r2SCAN + spin-orbit coupling predicts that conduction electrons in hexagonal Sr3SbBO3 [P63/mmc] has a Seebeck coefficient at 300 K and a carrier concentration of 1e+18 cm⁻³ of -583 uV/K, a Seebeck coefficient at 300 K and a carrier concentration of 1e+19 cm⁻³ of -386 uV/K, a Seebeck coefficient at 300 K and a carrier concentration of 1e+20 cm⁻³ of -197 uV/K and a Seebeck coefficient at 300 K and a carrier concentration of 1e+21 cm⁻³ of -68 uV/K.
HSE06 + spin-orbit coupling predicts that hole transport in tetragonal Zr3GeO8 [I-42m] has a Seebeck coefficient at 300 K and a carrier concentration of 1e+18 cm⁻³ of 681 uV/K, a Seebeck coefficient at 300 K and a carrier concentration of 1e+19 cm⁻³ of 483 uV/K, a Seebeck coefficient at 300 K and a carrier concentration of 1e+20 cm⁻³ of 293 uV/K and a Seebeck coefficient at 300 K and a carrier concentration of 1e+21 cm⁻³ of 148 uV/K.
r2SCAN + spin-orbit coupling gives conduction electrons in monoclinic ordered BaTe0.5Se2.5 [Cm] (remark: The undoped crystal's own electrons and holes change the coefficient by 10 μV/K or more up to 10¹⁸ per cm³ at 600 K and up to 10¹⁹ at 900 K, and the second set's often at heavier doping and lower temperature too. Those values hang on the gap, and on giving electrons and holes the same relaxation time. r2SCAN usually makes a gap too narrow. HSE06 gives these bands a gap of 0.99 eV) a Seebeck coefficient at 300 K and a carrier concentration of 1e+18 cm⁻³ of -407 uV/K, a Seebeck coefficient at 300 K and a carrier concentration of 1e+19 cm⁻³ of -218 uV/K, a Seebeck coefficient at 300 K and a carrier concentration of 1e+20 cm⁻³ of -90 uV/K and a Seebeck coefficient at 300 K and a carrier concentration of 1e+21 cm⁻³ of -55 uV/K.
r2SCAN + spin-orbit coupling gives hole transport in orthorhombic TiSe5 [Cmcm] (remark: The undoped crystal's own electrons and holes change the coefficient by 10 μV/K or more up to 10¹⁹ per cm³ at 300 K, up to 10¹⁹ at 600 K and up to 10²⁰ at 900 K, and the second set's often at heavier doping and lower temperature too. Those values, of which some even have their sign reversed, hang on the gap, and on giving electrons and holes the same relaxation time. r2SCAN usually makes a gap too narrow. HSE06 gives these bands a gap of 0.13 eV) a Seebeck coefficient at 300 K and a carrier concentration of 1e+18 cm⁻³ of 44 uV/K, a Seebeck coefficient at 300 K and a carrier concentration of 1e+19 cm⁻³ of 172 uV/K and a Seebeck coefficient at 300 K and a carrier concentration of 1e+20 cm⁻³ of 43 uV/K.
r2SCAN + spin-orbit coupling gives conduction electrons in hexagonal Hf2N2Se [P63/mmc] (remark: The undoped crystal's own electrons and holes change the coefficient by 10 μV/K or more up to 10¹⁸ per cm³ at 900 K, and the second set's often at heavier doping and lower temperature too. Those values hang on the gap, and on giving electrons and holes the same relaxation time. r2SCAN usually makes a gap too narrow. HSE06 gives these bands a gap of 1.42 eV) a Seebeck coefficient at 300 K and a carrier concentration of 1e+18 cm⁻³ of -455 uV/K, a Seebeck coefficient at 300 K and a carrier concentration of 1e+19 cm⁻³ of -261 uV/K, a Seebeck coefficient at 300 K and a carrier concentration of 1e+20 cm⁻³ of -98 uV/K and a Seebeck coefficient at 300 K and a carrier concentration of 1e+21 cm⁻³ of -24 uV/K.
r2SCAN + spin-orbit coupling gives hole transport in orthorhombic ScTaCo2Sb2 [Pmn21] (remark: The undoped crystal's own electrons and holes change the coefficient by 10 μV/K or more up to 10¹⁹ per cm³ at 900 K, and the second set's often at heavier doping and lower temperature too. Those values hang on the gap, and on giving electrons and holes the same relaxation time. HSE06 gives these bands a gap of 1.21 eV) a Seebeck coefficient at 300 K and a carrier concentration of 1e+18 cm⁻³ of 556 uV/K, a Seebeck coefficient at 300 K and a carrier concentration of 1e+19 cm⁻³ of 358 uV/K, a Seebeck coefficient at 300 K and a carrier concentration of 1e+20 cm⁻³ of 164 uV/K and a Seebeck coefficient at 300 K and a carrier concentration of 1e+21 cm⁻³ of 61 uV/K.
r2SCAN + spin-orbit coupling gives conduction electrons in orthorhombic CsZn2HP2O8 [Cmce] a Seebeck coefficient at 300 K and a carrier concentration of 1e+18 cm⁻³ of -408 uV/K, a Seebeck coefficient at 300 K and a carrier concentration of 1e+19 cm⁻³ of -217 uV/K and a Seebeck coefficient at 300 K and a carrier concentration of 1e+20 cm⁻³ of -71 uV/K.
HSE06 + spin-orbit coupling predicts that conduction electrons in orthorhombic Bi4O4Se3 [Amm2] has a Seebeck coefficient at 300 K and a carrier concentration of 1e+18 cm⁻³ of -472 uV/K, a Seebeck coefficient at 300 K and a carrier concentration of 1e+19 cm⁻³ of -278 uV/K, a Seebeck coefficient at 300 K and a carrier concentration of 1e+20 cm⁻³ of -104 uV/K and a Seebeck coefficient at 300 K and a carrier concentration of 1e+21 cm⁻³ of -33 uV/K.
HSE06 + spin-orbit coupling gives holes in ZnBeS2 [Pna21] a Seebeck coefficient at 300 K and a carrier concentration of 1e+18 cm⁻³ of 526 uV/K, a Seebeck coefficient at 300 K and a carrier concentration of 1e+19 cm⁻³ of 334 uV/K, a Seebeck coefficient at 300 K and a carrier concentration of 1e+20 cm⁻³ of 173 uV/K and a Seebeck coefficient at 300 K and a carrier concentration of 1e+21 cm⁻³ of 56 uV/K.
HSE06 + spin-orbit coupling predicts that conduction electrons in rhombohedral LuSF [R-3m] has a Seebeck coefficient at 300 K and a carrier concentration of 1e+18 cm⁻³ of -530 uV/K, a Seebeck coefficient at 300 K and a carrier concentration of 1e+19 cm⁻³ of -333 uV/K, a Seebeck coefficient at 300 K and a carrier concentration of 1e+20 cm⁻³ of -152 uV/K and a Seebeck coefficient at 300 K and a carrier concentration of 1e+21 cm⁻³ of -41 uV/K.
r2SCAN + spin-orbit coupling predicts that hole transport in cubic barium aluminum tantalate [Fm-3m] has a Seebeck coefficient at 300 K and a carrier concentration of 1e+18 cm⁻³ of 742 uV/K, a Seebeck coefficient at 300 K and a carrier concentration of 1e+19 cm⁻³ of 544 uV/K, a Seebeck coefficient at 300 K and a carrier concentration of 1e+20 cm⁻³ of 348 uV/K and a Seebeck coefficient at 300 K and a carrier concentration of 1e+21 cm⁻³ of 163 uV/K.
HSE06 + spin-orbit coupling gives conduction electrons in monoclinic LaPdScSe3 [P21/m] a Seebeck coefficient at 300 K and a carrier concentration of 1e+18 cm⁻³ of -390 uV/K, a Seebeck coefficient at 300 K and a carrier concentration of 1e+19 cm⁻³ of -233 uV/K and a Seebeck coefficient at 300 K and a carrier concentration of 1e+20 cm⁻³ of -76 uV/K.
r2SCAN + spin-orbit coupling gives holes in AgHg2AlSe4 [I-42m] (remark: The undoped crystal's own electrons and holes change the coefficient by 10 μV/K or more up to 10¹⁹ per cm³ at 600 K and up to 10²⁰ at 900 K, and the second set's often at heavier doping and lower temperature too. Those values, of which some even have their sign reversed, hang on the gap, and on giving electrons and holes the same relaxation time. r2SCAN usually makes a gap too narrow. HSE06 gives these bands a gap of 0.93 eV) a Seebeck coefficient at 300 K and a carrier concentration of 1e+18 cm⁻³ of 598 uV/K, a Seebeck coefficient at 300 K and a carrier concentration of 1e+19 cm⁻³ of 402 uV/K, a Seebeck coefficient at 300 K and a carrier concentration of 1e+20 cm⁻³ of 223 uV/K and a Seebeck coefficient at 300 K and a carrier concentration of 1e+21 cm⁻³ of 97 uV/K.
r2SCAN + spin-orbit coupling gives conduction electrons in TlSe-type thallium indium selenide (remark: The undoped crystal's own electrons and holes change the coefficient by 10 μV/K or more up to 10¹⁸ per cm³ at 900 K, and the second set's often at heavier doping and lower temperature too. Those values hang on the gap, and on giving electrons and holes the same relaxation time. r2SCAN usually makes a gap too narrow. HSE06 gives these bands a gap of 0.89 eV) a Seebeck coefficient at 300 K and a carrier concentration of 1e+18 cm⁻³ of -398 uV/K, a Seebeck coefficient at 300 K and a carrier concentration of 1e+19 cm⁻³ of -209 uV/K and a Seebeck coefficient at 300 K and a carrier concentration of 1e+20 cm⁻³ of -76 uV/K.
r2SCAN + spin-orbit coupling gives holes in SrAl2SiO3N2 [P212121] (remark: The holes are so heavy that they may hop rather than move in bands, which the calculation assumes) a Seebeck coefficient at 300 K and a carrier concentration of 1e+18 cm⁻³ of 709 uV/K, a Seebeck coefficient at 300 K and a carrier concentration of 1e+19 cm⁻³ of 511 uV/K, a Seebeck coefficient at 300 K and a carrier concentration of 1e+20 cm⁻³ of 314 uV/K and a Seebeck coefficient at 300 K and a carrier concentration of 1e+21 cm⁻³ of 123 uV/K.
HSE06 + spin-orbit coupling gives hole transport in trigonal Sr3Al2WO9 [P-3m1] a Seebeck coefficient at 300 K and a carrier concentration of 1e+18 cm⁻³ of 588 uV/K, a Seebeck coefficient at 300 K and a carrier concentration of 1e+19 cm⁻³ of 392 uV/K, a Seebeck coefficient at 300 K and a carrier concentration of 1e+20 cm⁻³ of 218 uV/K and a Seebeck coefficient at 300 K and a carrier concentration of 1e+21 cm⁻³ of 121 uV/K.
HSE06 + spin-orbit coupling gives hole transport in magnesium metasilicate perovskite a Seebeck coefficient at 300 K and a carrier concentration of 1e+18 cm⁻³ of 717 uV/K, a Seebeck coefficient at 300 K and a carrier concentration of 1e+19 cm⁻³ of 519 uV/K, a Seebeck coefficient at 300 K and a carrier concentration of 1e+20 cm⁻³ of 328 uV/K and a Seebeck coefficient at 300 K and a carrier concentration of 1e+21 cm⁻³ of 161 uV/K.
HSE06 + spin-orbit coupling gives hole transport in orthorhombic Ba2PdF6 [Cmce] (remark: The holes are so heavy that they may hop rather than move in bands, which the calculation assumes) a Seebeck coefficient at 300 K and a carrier concentration of 1e+18 cm⁻³ of 800 uV/K, a Seebeck coefficient at 300 K and a carrier concentration of 1e+19 cm⁻³ of 601 uV/K, a Seebeck coefficient at 300 K and a carrier concentration of 1e+20 cm⁻³ of 402 uV/K and a Seebeck coefficient at 300 K and a carrier concentration of 1e+21 cm⁻³ of 198 uV/K.
r2SCAN + spin-orbit coupling predicts that conduction electrons in orthorhombic thallium trifluoride [Pnma] has a Seebeck coefficient at 300 K and a carrier concentration of 1e+18 cm⁻³ of -348 uV/K, a Seebeck coefficient at 300 K and a carrier concentration of 1e+19 cm⁻³ of -163 uV/K and a Seebeck coefficient at 300 K and a carrier concentration of 1e+20 cm⁻³ of -46 uV/K.
r2SCAN + spin-orbit coupling predicts that conduction electrons in orthorhombic barium zinc fluoride [Cmc21] has a Seebeck coefficient at 300 K and a carrier concentration of 1e+18 cm⁻³ of -412 uV/K, a Seebeck coefficient at 300 K and a carrier concentration of 1e+19 cm⁻³ of -220 uV/K and a Seebeck coefficient at 300 K and a carrier concentration of 1e+20 cm⁻³ of -72 uV/K.
r2SCAN + spin-orbit coupling predicts that conduction electrons in monoclinic MgAlO(PO4) [P21/c] has a Seebeck coefficient at 300 K and a carrier concentration of 1e+18 cm⁻³ of -401 uV/K, a Seebeck coefficient at 300 K and a carrier concentration of 1e+19 cm⁻³ of -211 uV/K and a Seebeck coefficient at 300 K and a carrier concentration of 1e+20 cm⁻³ of -66 uV/K.
HSE06 + spin-orbit coupling gives electrons in C15 Laves phase BaPd2 [Fd-3m] a Seebeck coefficient at 300 K and a carrier concentration of 1e+18 cm⁻³ of -29 uV/K, a Seebeck coefficient at 300 K and a carrier concentration of 1e+19 cm⁻³ of -29 uV/K, a Seebeck coefficient at 300 K and a carrier concentration of 1e+20 cm⁻³ of -30 uV/K and a Seebeck coefficient at 300 K and a carrier concentration of 1e+21 cm⁻³ of -30 uV/K.
r2SCAN + spin-orbit coupling predicts that electrons in W3Se2S4 [P3m1] (remark: The undoped crystal's own electrons and holes change the coefficient by 10 μV/K or more up to 10¹⁸ per cm³ at 900 K, and the second set's often at heavier doping and lower temperature too. Those values hang on the gap, and on giving electrons and holes the same relaxation time. r2SCAN usually makes a gap too narrow. HSE06 gives these bands a gap of 1.06 eV) has a Seebeck coefficient at 300 K and a carrier concentration of 1e+18 cm⁻³ of -526 uV/K, a Seebeck coefficient at 300 K and a carrier concentration of 1e+19 cm⁻³ of -329 uV/K, a Seebeck coefficient at 300 K and a carrier concentration of 1e+20 cm⁻³ of -139 uV/K and a Seebeck coefficient at 300 K and a carrier concentration of 1e+21 cm⁻³ of -52 uV/K.
r2SCAN + spin-orbit coupling predicts that conduction electrons in monoclinic LaWBO6 [P21] has a Seebeck coefficient at 300 K and a carrier concentration of 1e+18 cm⁻³ of -703 uV/K, a Seebeck coefficient at 300 K and a carrier concentration of 1e+19 cm⁻³ of -505 uV/K, a Seebeck coefficient at 300 K and a carrier concentration of 1e+20 cm⁻³ of -307 uV/K and a Seebeck coefficient at 300 K and a carrier concentration of 1e+21 cm⁻³ of -109 uV/K.
r2SCAN + spin-orbit coupling predicts that conduction electrons in monoclinic Sr2LaTaO6 [P21/c] has a Seebeck coefficient at 300 K and a carrier concentration of 1e+18 cm⁻³ of -489 uV/K, a Seebeck coefficient at 300 K and a carrier concentration of 1e+19 cm⁻³ of -294 uV/K, a Seebeck coefficient at 300 K and a carrier concentration of 1e+20 cm⁻³ of -130 uV/K and a Seebeck coefficient at 300 K and a carrier concentration of 1e+21 cm⁻³ of -87 uV/K.
HSE06 + spin-orbit coupling gives electrons in calcium ferrite-type MgAl2O4 [Pnma] a Seebeck coefficient at 300 K and a carrier concentration of 1e+18 cm⁻³ of -370 uV/K, a Seebeck coefficient at 300 K and a carrier concentration of 1e+19 cm⁻³ of -183 uV/K and a Seebeck coefficient at 300 K and a carrier concentration of 1e+20 cm⁻³ of -53 uV/K.
r2SCAN + spin-orbit coupling predicts that electrons in AuInO2 [R-3m] (remark: The undoped crystal's own electrons and holes change the coefficient by 10 μV/K or more up to 10¹⁸ per cm³ at 300 K, up to 10¹⁹ at 600 K and up to 10²⁰ at 900 K, and the second set's often at heavier doping and lower temperature too. Those values, of which some even have their sign reversed, hang on the gap, and on giving electrons and holes the same relaxation time. r2SCAN usually makes a gap too narrow. HSE06 gives these bands a gap of 0.95 eV) has a Seebeck coefficient at 300 K and a carrier concentration of 1e+18 cm⁻³ of -194 uV/K, a Seebeck coefficient at 300 K and a carrier concentration of 1e+19 cm⁻³ of -198 uV/K and a Seebeck coefficient at 300 K and a carrier concentration of 1e+20 cm⁻³ of -62 uV/K.
HSE06 + spin-orbit coupling predicts that hole transport in rhombohedral Sr3ScIrO6 [R-3c] (remark: The holes are so heavy that they may hop rather than move in bands, which the calculation assumes) has a Seebeck coefficient at 300 K and a carrier concentration of 1e+18 cm⁻³ of 784 uV/K, a Seebeck coefficient at 300 K and a carrier concentration of 1e+19 cm⁻³ of 586 uV/K, a Seebeck coefficient at 300 K and a carrier concentration of 1e+20 cm⁻³ of 387 uV/K and a Seebeck coefficient at 300 K and a carrier concentration of 1e+21 cm⁻³ of 182 uV/K.
HSE06 + spin-orbit coupling predicts that conduction electrons in monoclinic BiN2F3 [P21/m] has a Seebeck coefficient at 300 K and a carrier concentration of 1e+18 cm⁻³ of -686 uV/K, a Seebeck coefficient at 300 K and a carrier concentration of 1e+19 cm⁻³ of -488 uV/K, a Seebeck coefficient at 300 K and a carrier concentration of 1e+20 cm⁻³ of -292 uV/K and a Seebeck coefficient at 300 K and a carrier concentration of 1e+21 cm⁻³ of -111 uV/K.
HSE06 + spin-orbit coupling gives hole transport in triclinic Sr2Sn(Se4)(OH)6·6H2O [P-1] a Seebeck coefficient at 300 K and a carrier concentration of 1e+18 cm⁻³ of 642 uV/K, a Seebeck coefficient at 300 K and a carrier concentration of 1e+19 cm⁻³ of 444 uV/K, a Seebeck coefficient at 300 K and a carrier concentration of 1e+20 cm⁻³ of 248 uV/K and a Seebeck coefficient at 300 K and a carrier concentration of 1e+21 cm⁻³ of 81 uV/K.
HSE06 + spin-orbit coupling gives hole transport in epsilon-tantalum mononitride [P-62m] a Seebeck coefficient at 300 K and a carrier concentration of 1e+18 cm⁻³ of -1 uV/K, a Seebeck coefficient at 300 K and a carrier concentration of 1e+19 cm⁻³ of -1 uV/K, a Seebeck coefficient at 300 K and a carrier concentration of 1e+20 cm⁻³ of 0 uV/K and a Seebeck coefficient at 300 K and a carrier concentration of 1e+21 cm⁻³ of 0 uV/K.
r2SCAN + spin-orbit coupling gives hole transport in rutile lead(IV) oxide (remark: The undoped crystal's own electrons and holes change the coefficient by 10 μV/K or more up to 10²⁰ per cm³ at 300 K, up to 10²¹ at 600 K and up to 10²¹ at 900 K, and the second set's often at heavier doping and lower temperature too. Those values, of which some even have their sign reversed, hang on the overlap, and on giving electrons and holes the same relaxation time. r2SCAN can close a real gap. HSE06 gives these bands a gap of 0.07 eV) a Seebeck coefficient at 300 K and a carrier concentration of 1e+18 cm⁻³ of -25 uV/K, a Seebeck coefficient at 300 K and a carrier concentration of 1e+19 cm⁻³ of -20 uV/K, a Seebeck coefficient at 300 K and a carrier concentration of 1e+20 cm⁻³ of 25 uV/K and a Seebeck coefficient at 300 K and a carrier concentration of 1e+21 cm⁻³ of 80 uV/K.